Crystal & Symmetry & Method & Result \\
\hline
LuSi2TaO8 & I-4m2 & GGA-PBEsol & Hill-averaged shear modulus G$_{H}$ 103.9 GPa; Young's modulus E in the Hill approximation 269.6 GPa; C$_{11}$ 418.0 GPa; C$_{12}$ 64.04 GPa; C$_{13}$ 141.9 GPa \\
CuNiCo & P3m1 & EAM (force field) & Hill-averaged shear modulus G$_{H}$ 70.29 GPa; Young's modulus E in the Hill approximation 183.1 GPa; C$_{11}$ 275.8 GPa; C$_{12}$ 108.6 GPa; C$_{13}$ 82.72 GPa; C$_{33}$ 291.0 GPa \\